HSE06 on r2SCAN geometries run on amorphous InGaZnO4, O atom (bonded to 2 Ga; to 1 In and 2 Ga without the defect; 1.56 Å from the defect) at interstitial H (charge -1; as a hydroxyl; nearest metals Ga at 2.4 Å, Ga at 2.5 Å, Ga at 2.7 Å, In at 2.8 Å and Ga at 2.9 Å) (remark: such values missed their lab check; a learned potential made the glass; it may ionize in a larger cell; metals trap two of the electrons, and in HSE06 such forms are almost never as stable as charge +1) finished: C_Q(¹⁷O) = -3.83 MHz